Fr2CsH3 (I4/mmm)
functional: PET-MAD-S 1.6 (machine-learned potential)
wavenumber of the lowest-lying optical phonon at the Brillouin zone centre (negative if imaginary): 24.07 cm-1

CsCdInBr₂Cl₄ (C2, monoclinic)
functional: PET-OMat-S (machine-learned potential)
wavenumber of the lowest-lying optical phonon at the Brillouin zone centre (negative if imaginary): 26.39 cm-1

RuRhGa₂ (P4/mmm, tetragonal)
functional: DFT (PBEsol)
density of states within about 0.2 eV of the Fermi energy: 0.366 states/eV per atom
average band velocity magnitude at E_F: 5.926 10⁵ m/s
shear modulus (VRH average): 100.8 GPa
VRH Young's modulus: 262.5 GPa
single-crystal elastic constant C11: 355.3 GPa
single-crystal elastic constant C12: 149.6 GPa

RuCuZnSn (F4̄3m, cubic)
functional: r2SCAN+SOC
enthalpy of formation: 0.05 eV/atom

In₄AsPSb₂ (Cm, monoclinic)
functional: DFT (r2SCAN)
average volume per atom: 30.9 A^3/atom

Ga₂B₄As₃Sb₃ (P3m1, trigonal)
functional: TASK
conduction-band effective mass: 0.15 m_e

AlB₆N₄P₃ (R3m, rhombohedral), +3% equibiaxial strain in (0001)
functional: DFT (r2SCAN)
average volume per atom: 9.6 A^3/atom

CoNi₇ (Fm3̄m, cubic)
functional: DFT (r2SCAN)
B_0: 213 GPa

ordered GaP₀.₇₅Sb₀.₂₅ (I4̄2m, tetragonal)
functional: hybrid DFT (HSE06)
calculated minimum direct band gap: 1.622 eV

Sr₄As₂O (I4mm, tetragonal)
functional: TM
calculated minimum direct band gap: 1.255 eV

HfIrAuIn (F-43m)
functional: PET-OMAD-S (machine-learned potential)
enthalpy of formation: -0.44 eV/atom

ordered Ge₀.₃Si₀.₇ (Imm2, orthorhombic), -0.5% strain applied along the [010] axis
functional: DFT (PBEsol)
strain-induced change in total energy: 0.246 meV atom⁻¹
longitudinal stress in uniaxial tension (+) or compression (−): -0.759 GPa

CaAu₂Si (R3̄m, rhombohedral)
functional: PET-MAD-S 1.6 (machine-learned potential)
single-crystal elastic constant C44: 27.46 GPa
polycrystalline Poisson's ratio ν (Hill average): 0.316
polycrystalline longitudinal elastic wave velocity v_l: 3.418 km s⁻¹
aggregate shear-wave velocity V_S: 1.774 km s⁻¹
Debye temperature from elastic constants: 214.4 K

Tl₂SCl₆ (Immm, orthorhombic)
functional: HISS
remark: without LO-TO splitting
highest-frequency Γ mode without LO–TO splitting: 335 cm-1

ordered GaP₀.₅Sb₀.₅ (P3m1, trigonal)
functional: PET-OMat-S (machine-learned potential)
average volume per atom: 25.4 A^3/atom

YSc₃Al₂N₆ (P2/m, monoclinic)
functional: r2SCAN+SOC
average volume per atom: 11.0 A^3/atom